First-principles data

According to r2SCAN+D3(BJ)-ATM, a two-dimensional (2D) nanosheet of β-gallium(II) sulfide (1 monolayer) has a cleavage energy of 0.21 J/m^2. At the DFT (LDA) level, orthorhombic Al₃AsSb₂ (No. 44) (remark: doubtful) shows an ε_∞ (isotropic average) of 11.33. At the EAM (force field) level, monoclinic AgAu₂Pd (No. 10) shows a G_H of 36.37 GPa and an E_VRH of 101.5 GPa. According to DFT (PBEsol), the (110) surface of RuGe (Pm-3m) (6.4 Å film) has an E_surf of 1.61 J/m^2. According to rev-vdW-DF2, S-site F in monoclinic Sn₂SH₂ (No. 12) (substitution level 1/6) has an a of 9.000 angstrom, a unit cell dimension b of 7.518 angstrom, a unit cell dimension c of 5.479 angstrom, a ⟨d_NN⟩ (dopant site, 14-fold coordination) of 3.023 angstrom and a relative change in volume per atom of -1.958 %. According to GW (G0W0 from PBE), cubic Li₃Na₅O₄ (No. 215) has a calculated E_gap of 4.49 eV. According to hybrid DFT (HSE06), the (112̄0) rhombohedral SnGeSeTe surface (No. 160) (thickness t = 19.1 Å) has a calculated E_g (direct) of 0.814 eV. At the DFT (LDA) level, the (100) monoclinic GaInSeTe surface (No. 5) (thickness t = 8.4 Å) shows an E_vac − E_CBM of 4.22 eV. At the DFT (r2SCAN) level, neutral antisite N on the C sublattice in orthorhombic Zr₃HfCN₃ (No. 38) (calculated in a cell of 32 atoms) shows a N(E) within ~0.4 eV of E_F of 0.277 states/eV per atom. At the DFT (PBEsol) level, the (100) orthorhombic NiRuGe₂ surface (No. 31) (thickness t = 9.4 Å) shows a WF of 4.64 eV. According to DFT (PBE), a neutral Te-site vacancy (site 2 of 3) in trigonal MoWSeTe₃ (No. 156) (24-atom supercell, elemental reference states) (remark: doubtful: it includes the strain energy of another functional's geometry) has a defect formation enthalpy ΔH_f of 2.17 eV. At the HSEsol level, a neutral O vacancy (site 1 of 3) in CaSO4 (Pmn21) (24-atom cell) shows a calculated maximum gap around the Fermi energy of 6.782 eV and a calculated ε(lowest unoccupied) − ε(highest occupied) of 6.782 eV. According to DFT (PBEsol), Ga-site Ge (site 2 of 3) in trigonal AlGaN₂ (No. 156) (Ge doping level: 11.1%) has an a of 3.153 angstrom, a unit cell dimension c of 15.36 angstrom, a ⟨d_NN⟩ (dopant site, 4-fold coordination) of 1.910 angstrom and a relative change in volume per atom of 0.921 %. According to DFT (r2SCAN), the (010) orthorhombic Zn₃S₂Se surface (No. 44) (thickness t = 5.8 Å) has an E_surf of 0.57 J/m^2. At the DFT (PBEsol) level, trigonal VTaC (No. 156) shows a θ_D from elastic constants of 487.7 K. According to DFT (PBEsol), the (100) surface of IrPtGe2 (Pmn21) (3.7 Å film) has an E_surf of 1.28 J/m^2. According to DFT (r2SCAN), the (100) surface of Ru2GeSi (P21) (4.8 Å film) has an E_surf of 1.80 J/m^2. At the DFT (PBEsol) level, a two-dimensional (2D) nanosheet of MoTe₂ (molybdenum ditelluride) shows a WF of 4.50 eV. According to revPBE, the (010) monoclinic AlY₃O₆ surface (No. 8) (thickness t = 5.2 Å) (remark: doubtful: it includes the strain energy of another functional's geometry) has an E_surf of 0.78 J/m^2. According to WC, the (001) surface of rutile CrO2 (P42/mnm) (5.8 Å film) has a magnetization M of 0.67 μB per atom. At the HSE06@PBE level, a two-dimensional (2D) nanosheet of rhombohedral GaInSSe (No. 160) (4-layer) shows a calculated E_gap of 1.16 eV. At the HSE06@PBE level, the (010) monoclinic BaNCSCl surface (No. 11) (thickness t = 4.6 Å) shows an E_vac − E_VBM of 7.17 eV. According to DFT (PBEsol), the (112̄0) rhombohedral MoWN surface (No. 160) (thickness t = 5.7 Å) has an E_surf of 3.01 J/m^2. According to MACE-MPA-0 (machine-learned potential), monoclinic Al₃YP₃N (No. 8) has a bulk modulus B_0 of 84 GPa. At the DFT (PBEsol) level, the (11-20) surface of PtHg2GaPb2 (R-3m) (7.1 Å film) shows a WF of 4.09 eV. At the hybrid DFT (HSE06) level, a two-dimensional (2D) nanosheet of BiSbSeTe₂ shows an E_vac − E_VBM of 5.51 eV. At the PBEsol+D3 level, Se substituting for Te (site 1 of 3) in a sheet of BiSb3S3Te3 (1 in 6) shows a calculated maximum gap around the Fermi energy of 0.758 eV and a calculated ε(lowest unoccupied) − ε(highest occupied) of 0.758 eV. According to DFT (r2SCAN), orthorhombic Ti₂ZrHfGe₄Si₄ (No. 21) has a density of 6.628 g/cm3, a mean NN distance of 2.628 angstrom, an a of 8.647 angstrom, a unit cell dimension b of 8.848 angstrom, a unit cell dimension c of 5.032 angstrom and an average distance between Zr and its 10 nearest neighbours of 2.810 angstrom. At the DFT (PBEsol) level, tetragonal PbSnCaSrO₆ (No. 82) shows a cell volume per atom of 13.6 Å³ per atom. At the DFT (PBE) level, the (11-20) surface of GaAl4PSb4 (R3m) (8.5 Å film) (remark: doubtful: it includes the strain energy of another functional's geometry) shows an E_surf of 0.51 J/m^2. According to DFT (PBE), Fe substituting for Mo in a sheet of MoSe2 (25% Fe) has an E_vac − E_VBM of 4.68 eV. According to DFT (PBEsol), Se substituting for P in wurtzite AlP (P63mc) (1 in 18) has an a of 3.885 angstrom, a unit cell dimension c of 6.300 angstrom, a ⟨d_NN⟩ (dopant site, 4-fold coordination) of 2.516 angstrom and a relative change in volume per atom of 0.536 %.